Computed values

Crystal; Space group; lab value; Functional; Result
Li2PdP2O7; Imma; -; HSE; ΔEf -2.1 eV/atom
θ-Al2O3; C2/m; Al2O3 (hR10, R-3c): band gap = 8.7 eV (ceramic, >99% purity); HSE; calculated minimum direct band gap 6.88 eV